Calculated properties

| Crystal | Symmetry | Theory | E_form [eV atom⁻¹] |
|---|---|---|---|
| Sr2Mg3Hg5 | P4/mbm | DFT-r2SCAN | -0.34 |
| Tl₂Au₂SiS₄ | Ibam | DFT-r2SCAN | -0.47 |